Computed values

| Compound | Case | Functional | Remark | avg. bond length (stretching bonds) [Å] |
|---|---|---|---|---|
| β-Si3N4(0001) with 6.0 NH2/nm² and 6.0 NH/nm² | band of the Si-N stretch of NH2 bonded to Si (mixed with the motion of the slab's own bonds; 7 modes per cell) at the reacting site before the step N-H* + MoF6 → N-MoF5* + HF, slab model with a cell area of 1.5 nm² | PBEsol | other bonds also changed, which the equation doesn't show | 1.732 |